Computed values

Y₂CI₂ (P3̄m1, trigonal), freestanding sheet, 2 monolayers | optB88-vdW | ionisation energy: 5.4 eV
half-Heusler HfIrAs | r²SCAN0 | calculated VBM–CBM gap: 1.1 eV
Ba₂LaRuS₅O (I4mm, tetragonal) | HSE06 (remark: not the ground state) | highest spin magnetic moment among all atomic sites: 1.624 Bohr magnetons
strontium lanthanum platinum arsenide (SrLaPt₂As₂) (P3̄m1, trigonal) | r2SCAN | DOS within ~0.2 eV of EF: 0.235 states/eV per atom
Hf5Ru4In (P4/mmm), (101) surface, 9.4 Å film | HSE06 | calculated VBM–CBM gap: 0.0 eV
PdAg₃ intermetallic (P6₃/mmc, hexagonal), neutral antisite palladium on the silver sublattice, 24-atom simulation cell, Pd-rich chemical potentials | r²SCAN+SOC (remark: doubtful: it includes the strain energy of another functional's geometry) | E_form: 0.0 eV
CaPd₄Bi₂ intermetallic (P4₂/mnm, tetragonal), (100) face, 8.0 Å thick film | WC | calculated VBM–CBM gap: 0.0 eV
As2SSe2 (R-3m) | TM | electron effective mass: 0.15 m₀
(010)-oriented HfTiSiGe surface (P2₁/m, monoclinic), 7.4 Å thick film | r2SCAN | average nearest-neighbour interatomic distance: 2.541 Å | distance between the top and bottom atomic planes of the slab: 5.907 Å | minimum interatomic distance: 2.374 Å
Pb₂Sn₄S₃Se₃ (P2/m, monoclinic) | r²SCAN+rVV10 | cell volume per atom: 26 Å^3/atom
CaF2-type UN₂, carbon at the nitrogen position, on 1 of 32 sublattice sites | PBEsol | substitution energy: 3.6 eV
rubidium sodium magnesium phosphide (RbNaMg₂P₂) (P4mm, tetragonal), neutral vacancy on the phosphorus sublattice (site 1 of 2), calculated in a cell of 24 atoms | DD-RSH-CAM (remark: doubtful) | calculated largest spacing between adjacent energy levels near the Fermi level: 0.734 eV | M_tot per cell: 0.500 Bohr magnetons | highest spin magnetic moment among all atomic sites: 0.009 Bohr magnetons
SrAu2AgZn2 (P-3m1), neutral Sr vacancy, 36-atom cell, from the pure elements | PBEsol (remark: doubtful) | E_form: 3.5 eV
HfV3C4 (R-3m), (11-20) surface, 4.5 Å film | r²SCAN+SOC (remark: doubtful: it includes the strain energy of another functional's geometry) | E_surf: 3.3 J/m²
Zn₂ZrTi₂SnO₁₀ (Cm, monoclinic) | G0W0+BSE | ground-state direct-exciton binding energy: 0.820 eV | lowest dipole-allowed exciton energy: 4.314 eV | refractive index at λ = 589 nm from the Bethe–Salpeter equation: 2.077
(001)-oriented CuSbS₂ surface (C2/c, monoclinic), 10.6 Å thick film | PBEsol | ionisation energy: 4.9 eV; vs experiment: CuSbS2 (Pnma): ionisation energy 4.98 eV (surface cleaned in vacuo, no thermal treatment, Sb- and S-rich surface, XPS)
BaIrGa₂ intermetallic (P6₃/mmc, hexagonal), neutral hydrogen interstitial, 32-atom cell, chemical potentials of the pure elements | AM05 (remark: doubtful: it includes the strain energy of another functional's geometry) | E_form: -0.6 eV
(010)-oriented ordered In₀.₅Ga₀.₅P surface (Pmc2₁, orthorhombic), 13.9 Å thick film | HSE06 | average nearest-neighbour interatomic distance: 2.416 Å | distance between the top and bottom atomic planes of the slab: 11.92 Å | minimum interatomic distance: 2.385 Å
(100)-oriented Zn₃SSeTe surface (Imm2, orthorhombic), 4.0 Å thick film | HSEsol | ionisation energy: 5.8 eV
PdTl₂Br₅Cl (I4mm, tetragonal) | PBEsol | cell volume per atom: 28 Å^3/atom
rubidium silver selenide (RbAgSe₃) (C2/c, monoclinic), sulfur at the selenium position (4-fold site), on 1 of 18 sublattice sites | PBEsol+D3(BJ) | calculated largest spacing between adjacent energy levels near the Fermi level: 0.564 eV | calculated E_LUMO − E_HOMO: 0.564 eV
V2WMoTe8 (P3m1), neutral V vacancy (site 1 of 2), 48-atom cell | SCAN+rVV10 (remark: doubtful: the moment doesn't fit the electron count, so bands are partly filled on this k-mesh) | calculated E_LUMO − E_HOMO: 0.000 eV
TiTaAl intermetallic (P6₃/mmc, hexagonal), (101̄0) face, 7.9 Å thick film | LDA | WF: 3.7 eV
Ni₆Zn₈Ga intermetallic (R3̄, rhombohedral), (0001) face, 9.7 Å thick film | PBEsol | DOS within ~0.2 eV of EF: 0.618 states/eV per atom
thallium cadmium antimonide (TlCdSb), (010) thin film, thickness ≈ 10 Å | PBEsol | ionisation energy: 4.1 eV
yttrium iron cobalt boride (YFeCo₃B) (P6/mmm, hexagonal), aluminum at the boron position, on 1 of 6 sublattice sites | r²SCAN+rVV10 | DOS within ~0.4 eV of EF: 0.686 states/eV per atom | electron spin polarization in an energy window around EF: -44.81 % | M_tot per cell: 33.53 Bohr magnetons | highest spin magnetic moment among all atomic sites: 2.952 Bohr magnetons
MgYRh₂Sn₂ intermetallic (C2/m, monoclinic) | optB88-vdW | DOS within ~0.4 eV of EF: 0.517 states/eV per atom
Zr₃Co₂PdAl₃ intermetallic (P31m, trigonal) | LDA | DOS within ~0.4 eV of EF: 0.601 states/eV per atom
InGaSeTe (P3m1), neutral O interstitial, 36-atom cell | r²SCAN+D3(BJ) | displacement d_max of the most displaced host atom: 0.638 Å
Ti2Al3 (P4/m), (110) surface, 4.4 Å film | HSE06 | DOS within ~0.2 eV of EF: 0.542 states/eV per atom
Ta4GeS7 (Cm), close pair | HSE06 | DOS within ~0.4 eV of EF: 0.412 states/eV per atom
barium titanium rhodium phosphide (BaTiRhP₂) (I4̄m2, tetragonal) | PET-MAD-S 1.6 (machine-learned potential) | cell volume per atom: 21 Å^3/atom